DFT results

GGA-PBEsol predicts that ordered Mg₀.₂₅Zn₀.₇₅O (P3m1, trigonal) (-1.2% isotropic strain within the (0001) plane) has an electron effective mass of 0.20 m₀.
LDA gives GeSiN₂O (Cc, monoclinic) (+0.5% isotropic strain within the (100) plane) an electron effective mass of 0.47 m₀.
r²SCAN gives SnGeSi₂O₈ (Imm2, orthorhombic) (+1% isotropic strain within the (010) plane) an electron effective mass of 0.31 m₀.
GGA-PBEsol predicts that ordered Ge₁.₅Si₁.₅N₄ (P-6, hexagonal) (-1.5% isotropic strain within the (0001) plane) has an electron effective mass of 0.38 m₀.